At the r²SCAN with HSE06 band edges level, the point defect Cd_{B} in zinc-blende BAs (remark: not converged with the cell's size; this method missed its lab check) shows a transition level above valence band (0/-1) of 0.65 eV and a transition level below conduction band (0/-1) of 1.18 eV. According to r2SCAN meta-GGA, interstitial Co in amorphous Zr2Al2O7 (mean of per-cell minimum-energy sites) (remark: not checked against measurements; a learned potential made the glass; charge or spin leaves the guest in some cells) has a transition level above valence band (+1/0) of 3.54 eV and a transition level above valence band (0/-1) of 3.57 eV. At the HSE06 hybrid DFT level, the point defect W_{Mg} in normal spinel MgAl2O4 (remark: spin-orbit coupling matters here, and is left out; less sure for a partly filled d or f shell; the host's gap may be too narrow) shows a transition level above valence band (+1/0) of 5.42 eV, a transition level below conduction band (+1/0) of 1.76 eV, a transition level above valence band (0/-2) of 6.43 eV and a transition level below conduction band (0/-2) of 0.75 eV. At the HSE06 hybrid DFT level, C on O's site next to Mg on Hf's site in HfZrO4 (Pc) (an ordered alloy, in its lowest form at each charge) (remark: not checked against measurements) shows a transition level above valence band (-1/-2) of 3.69 eV, a pressure coefficient of the transition level's height above the valence band (-1/-2) of 8 meV/GPa and a pressure coefficient of the transition level's depth below the conduction band (-1/-2) of 3 meV/GPa. According to r²SCAN+rVV10 with HSE06 band edges, the point defect Ba_{Al} in cubic AlSb (F-43m) (remark: spin-orbit coupling matters here, and is left out; this method missed its lab check) has a transition level above valence band (0/-1) of 0.85 eV and a transition level below conduction band (0/-1) of 0.90 eV. At the r2SCAN meta-GGA level, Mg on Hf's site next to Nb on Hf's site in monoclinic HfO2 (P21/c) (in its lowest form at each charge) (remark: the pair may not be bound; its two charges lie on unlike sites or axes; not checked against measurements) shows a transition level above valence band (-2/-3) of 4.25 eV, a pressure coefficient of the transition level's height above the valence band (-2/-3) of 30 meV/GPa and a pressure coefficient of the transition level's depth below the conduction band (-2/-3) of -25 meV/GPa. According to r²SCAN with HSE06 band edges, the point defect Co_{i} in orthorhombic Si2CN4 (Aea2) (remark: a lower state may be missing; less sure for a partly filled d or f shell; an unsure finite-size correction; the carriers may be the host's own; a charge may not be stable; the host's gap may be too narrow) has a transition level above valence band (-2/-3) of 5.22 eV and a transition level below conduction band (-2/-3) of 0.56 eV. According to r²SCAN+rVV10, P on W's site in free-standing monolayer 2H-WS2 (remark: such values missed their lab check) has a transition level above valence band (+1/0) of 0.06 eV, a transition level below conduction band (+1/0) of 1.92 eV, a transition level relative to the vacuum level (+1/0) of -5.90 eV, a transition level above valence band (0/-1) of 1.04 eV, a transition level below conduction band (0/-1) of 0.94 eV and a transition level relative to the vacuum level (0/-1) of -4.92 eV. At the HISS level, the point defect Mo_{Ga} in cubic GaP (total spin moment of 1 μB in the 0 charge state and 0 μB in the -1 charge state) (remark: this method missed its lab check) shows a transition level above valence band (0/-1) of 1.74 eV and a transition level below conduction band (0/-1) of 0.80 eV. At the r2SCAN meta-GGA level, V_{Ga}–Cd_{Ga} in α-GaN (total magnetic moment 2 μB for q = 0 and 3 μB for q = -1, metastable configuration at q = 0) (remark: the same atoms are lower as another defect; may be a broken-symmetry spin state; the spin is unsure; this method missed its lab check) shows a transition level above valence band (0/-1) of 0.45 eV and a transition level below conduction band (0/-1) of 1.91 eV. At the G0W0 from r²SCAN + r²SCAN relaxation energies level, the point defect Pt_{i} in quartz-type GeO2 (remark: a lower state may be missing; spin-orbit coupling matters here, and is left out; less sure for a partly filled d or f shell; an unsure finite-size correction; the host's gap may be too narrow; not converged with the cell's size; not checked against measurements) shows a transition level above valence band (+3/+2) of 1.27 eV. At the dielectric-dependent range-separated hybrid r²SCAN level, substitutional Al on the Sn site in freestanding SnO monolayer (remark: such values missed their lab check) shows a transition level above valence band (+1/0) of 3.48 eV, a transition level below conduction band (+1/0) of 2.14 eV and a transition level relative to the vacuum level (+1/0) of -3.58 eV.